Calculated properties

1. InGa3P2As2 (R3m), As_i^0, calculated in a cell of 48 atoms: hybrid DFT (HSE06) (remark: doubtful) theoretical max. energy gap near E_F 0.320 eV